- LiAgF2 in R-3m: DFT-PBE a 3.043 Å, length of lattice vector c 18.89 Å, volumetric mass density 5.024 g cm⁻³, mean distance to the closest neighbouring atom 2.063 Å, minimum distance from F to its nearest neighbors 2.057 Å, d_max from F to its first coordination shell 2.079 Å
- hafnium aluminum carbide (Hf3Al3C5) in #194: DFT-PBEsol DOS within ~0.4 eV of EF 0.082 states/eV per atom
- CuPt in P4/mmm: PET-MAD-S 1.6 (machine-learned potential) formation energy from the elements -0.17 eV/atom
- intermetallic PtCu3 in #12, under biaxial strain of -2.25% in the (100) plane, other dimensions fixed: DFT-r2SCAN mean distance to the closest neighbouring atom 2.510 Å, minimum distance from Cu to its nearest neighbors 2.487 Å, d_max from Cu to its first coordination shell 2.671 Å
- MgZnO2 in Pmn21, +1.6% biaxial strain in the (001) plane: DFT-PBE strain energy Es 3.704 meV per atom, average of the two in-plane principal stresses (tension taken as positive) 3.033 GPa
- CaSeO4 (calcium selenate) in #63: DFT-PBEsol average electron effective mass 0.59 m₀
- SnGeBi4Te8, sheet, in-plane uniaxial ε = +0.75%, ⊥ shortest lattice translation: rev-vdW-DF2 electron affinity χ 4.42 eV
- Ca6CAs2Te in #123: MACE-MPA-0 (machine-learned potential) V/N 31.6 Å3/atom